With DFT-PBEsol, we obtain for Ba4Al [I4/m] a bulk modulus B of 12 GPa.
Calculations on Cs2LiMnH6 [P-3m1] with DFT-PBEsol yield a bulk modulus B of 18 GPa.
With DFT-PBEsol, we obtain for VPdSi [Pnma] a bulk modulus B of 184 GPa.
Calculations on CsMg4PAs2 [P4/mmm] with DFT (r2SCAN) yield a bulk modulus B of 31 GPa.
With DFT (r2SCAN), we obtain for TaPd2In [P4/mmm] (on the lattice of ZrPd2In) a bulk modulus B of 107 GPa.
Calculations on Ba2InO3Br [P4/nmm] with DFT (r2SCAN) yield a bulk modulus B of 57 GPa.
Calculations on TiCo2Al [P4/mmm] with DFT-PBEsol yield a bulk modulus B of 196 GPa.
With SevenNet-0+D3(BJ) (machine-learned potential), we obtain for Ba5Bi2OSe [P4/mmm] (on the lattice of Ba5Bi2OTe) a bulk modulus B of 28 GPa.
Calculations on RbKLiSb [P-6m2] with SevenNet-l3i5 (machine-learned potential) yield a bulk modulus B of 16 GPa.
Calculations on Sn3Bi2Se6 [P-31m] with PET-MAD-S 1.6 (machine-learned potential) yield a bulk modulus B of 40 GPa.
With DFT-PBEsol, we obtain for MnPdP [P-62m] (remark: not the ground state) a bulk modulus B of 119 GPa.
Calculations on Ni6Cu2Zn [Fmmm] with DFT-PBEsol yield a bulk modulus B of 201 GPa.